crystal; symmetry; case; theory; remark; result
RhCo; P4/mmm; -; HISS; -; theoretical band gap 0.00 eV
CsC; Pnma; B substituting for C (6-fold site), 1 in 16; AM05; doubtful: it includes the strain energy of another functional's geometry; substitution energy 1.99 eV
ScPdAg; I4mm; (100) surface, 8.5 Å thin film; PBEsol; doubtful; density of states within about 0.2 eV of the Fermi level 0.486 states/eV per atom
Pt2BiSbAs2; P21; -; HSE06; -; density of states within about 0.4 eV of the Fermi level 0.101 states/eV per atom
B20 NiSi; P213; Pd substituting for Si, 1 in 16; PBEsol+DMFT; -; "largest lasting moment of a d shell in the paramagnet 0.035 μB; largest instantaneous moment of a d shell 0.972 μB"
Zr3GeO; Cmcm; (110) surface, 6.7 Å film; vdW-DF2; -; work function 3.85 eV
Ir3Zn; P-6m2; (11-20) surface, 4.1 Å thin film; r²SCAN; doubtful: it includes the strain energy of another functional's geometry; surface energy 2.59 J/m2
HfZr5GaSb2; Amm2; -; HISS; -; "density of states within about 0.4 eV of the Fermi level 0.288 states/eV per atom; energy of mixing from Hf6GaSb2 and Zr6GaSb2 in the P-62m structure -15.39 meV/atom"